hybrid DFT (HSE06) predicts that the (11-20) surface of Ni7Cu2 [P-31m] (6.4 Å film) (remark: doubtful: the cells may be in different spin or electronic states, so their differences needn't come from the stated change) has a density of states within about 0.2 eV of the Fermi level of 0.252 states/eV per atom, a spin polarisation near the Fermi level of -22.56 % and a largest spin moment on one atom of 0.985 μB.

hybrid DFT (HSE06) predicts that a (100) film of Fe7Ni3 (about 13 Å thick ({110} on the underlying cubic axes)) has a density of states within about 0.2 eV of the Fermi level of 0.356 states/eV per atom, a spin polarisation near the Fermi level of -39.01 % and a largest spin moment on one atom of 3.369 μB.